compound; case; method; remark; result
bare Ru(0001); "reaction HfCp(OMe)3 → C8H13HfO3* + H* (by C-H scission; HfCp(OMe)3 = (cyclopentadienyl)trimethoxohafnium) at a full inhibitor layer of acetylacetone (enol) (bound by Hacac → C5H7O2* + ½ H2; 2.5 per nm²), 1.57 nm² cell"; optB88-vdW//r2SCAN+rVV10; "not checked against measurements; the inhibitors move aside, over an unknown barrier"; "TS energy relative to separated reactants 0.27 eV; activation barrier from the adsorbed state 1.31 eV; ΔETS = ETS(with inhibitor) − ETS(without inhibitor), best site on each surface 2.09 eV; ΔE, separated reactants → adsorbed products -0.08 eV"
amorphous indium gallium oxide (2:1 In:Ga) with one O replaced by N; O site, d(O–In) = 2.08, 2.14, 2.15, 2.40 Å in the pristine structure; HSE06 hybrid DFT; "a learned potential made the glass; not checked against measurements, and a related check on crystals missed; one site in one model"; (+/−) defect level above the top of the valence band 1.63 eV